Calculated properties

PBEsol+D3(BJ) predicts that a two-dimensional crystal of Pb2Mg3SiCl18 has an IP of 7.67 eV.

hybrid DFT (HSE06) predicts that a two-dimensional crystal of GeSnS2Se2 (biaxial strain ε∥ = -1.2%) has an IP of 6.17 eV.